DFT results

At the r2SCAN meta-GGA level, germanium dioxide (GeO₂) (space group C2/c) shows a D_calc of 4.39 g/cm^3, an energy above the lowest-energy combination of other phases of 108 meV per atom and a cohesive energy of the solid of 4.90 eV/atom. In the lab, GeO2 (phase not stated) shows a density of 4.228 g/cm³ (given as specific gravity) and a cohesive energy of 5.01 eV per atom (heats of formation).

At the r2SCAN meta-GGA level, the barium actinium hydride BaAcH₄ (space group P4/mmm) shows a D_calc of 5.41 g/cm^3, an energy above the lowest-energy combination of other phases of 30 meV per atom, a cohesive energy of the solid of 3.12 eV/atom and a density of states at the Fermi level of 0.30 per eV per atom.

According to r²SCAN+U, the cadmium neptunium oxide CdNpO₄ (space group Cmmm) has a D_calc of 8.15 g/cm^3 and an energy above the lowest-energy combination of other phases of -50 meV per atom.

According to r2SCAN meta-GGA, MnCaNCl (space group Pmmn) has a D_calc of 3.52 g/cm^3, an energy above the lowest-energy combination of other phases of 15 meV per atom and a cohesive energy of the solid of 4.37 eV/atom.

According to r²SCAN+U, the yttrium copper oxide YCu₂O₄ (space group I4₁/a) has a D_calc of 6.10 g/cm^3 and an energy above the lowest-energy combination of other phases of -42 meV per atom.

At the r2SCAN meta-GGA level, TlAgZn2As2S6 (space group I222) shows a D_calc of 4.72 g/cm^3, an energy above the lowest-energy combination of other phases of 10 meV per atom and a cohesive energy of the solid of 3.10 eV/atom.

According to r²SCAN+rVV10, Ba2Sr2AsPH2 (space group P21) has a D_calc of 4.34 g/cm^3, an energy above the lowest-energy combination of other phases of 10 meV per atom and a cohesive energy of the solid of 3.55 eV/atom.

According to r2SCAN meta-GGA, tetragonal tungsten disilicide has a D_calc of 9.91 g/cm^3, an energy above the lowest-energy combination of other phases of -99 meV per atom, a cohesive energy of the solid of 6.08 eV/atom and a density of states at the Fermi level of 0.06 per eV per atom. In the lab, it shows a density of 9.87 g/cm³ (tetragonal, theoretical density).